Within DFT-HSE06, H at an interstitial site near the interface between (112̄0)-oriented 4H-SiC and its SiO₂ overlayer (0.1 Å into the amorphous SiO2 from interface 1, bonded to 1 C at charge +1, bonded to 2 Si at charge -1) (remark: one site in one model; its depth differs with its charge; this method missed its lab check) is found to have an effective U for charge state 0 of 0.35 eV.